We ran DD-RSH-CAM on a S atom occupying a Se lattice site (S_Se) in rhombohedral indium(II) selenide (on the 3a site with 3 In neighbours at a mean 2.65 Å) and found that its stable dopant charge state q (the only one) is 0.00 e.
We ran r2SCAN with a full core hole on an O atom (neighbours In at 2.00 Å (which has 4 O), In at 2.04 Å (5 O)) in amorphous In-Ga mixed oxide with a molar In-to-Ga ratio of 1:1 (defect-free, quenched sample 4, 1 eV broadening, energy scale calibrated to ZnO's measured peak) (remark: such values missed their lab check; a learned potential made the glass) and found that its O K-edge XAS peak position (5th of 5 peaks) is 545.3 eV.